Computed values

transition-state theory on PBEsol gives a single Mo adatom on Al(111) under 3% of biaxial compression (remark: not checked against measurements; the adatom is metastable, as it's lower once it enters or rearranges the surface; functionals disagree on its spin; the prefactor is assumed, and may be tenfold off) a rate constant k_hop(25 °C) per path, easiest direction of 220000 s⁻¹, a rate constant k_hop(100 °C) per path, easiest direction of 8.6e+06 s⁻¹, a rate constant k_hop(250 °C) per path, easiest direction of 6.2e+08 s⁻¹ and a rate constant k_hop(400 °C) per path, easiest direction of 7e+09 s⁻¹.
PBEsol ΔSCF on r2SCAN+rVV10 geometries gives a C atom (bonded to 2 C and F; one of 2 alike) of intact adsorbed hexafluorobutadiene on bare (100)-oriented germanium surface with asymmetric dimers in a primitive (2×2) pattern (coverage 0.78 per nm²) (remark: not checked against measurements; less sure, as electrons probably drifted into a level that the hole pulls down) a C 1s ΔBE relative to C bonded to 2 C and F in the isolated gas-phase C4F6 molecule of -2.55 eV.